DFT results

baddeleyite-type TiO2, uniaxial strain ε = +2% along [010]; GLLB-SC; hole eff. mass (directional harmonic avg.) 1.157 m_e; vs measured: unstrained TiO2 (anatase, I41/amd): hole mass = 0.8 m_e (298 K)
Nb2SrSe6 in P-31m, No. 162; SevenNet-l3i5+D3(BJ) (machine-learned potential); bulk modulus K 43 GPa